Simulation summary

Pd2Pt2Ni7 [C2/m] by DFT (PBEsol) → theoretical density 12.62 g/cm³, mean distance to the closest neighbouring atom 2.523 Å, length of lattice vector a 8.133 Å, lattice parameter b 3.662 Å, c lattice constant 9.284 Å, conventional-cell β 105.3 °